[r2SCAN meta-GGA] Cr₂RhO₆ [No. 136]: density = 5.74 g/cm³, energy above competing phases = 0 meV/atom, cohesive energy = 5.05 eV/atom, states at Fermi level = 0.14 per eV per atom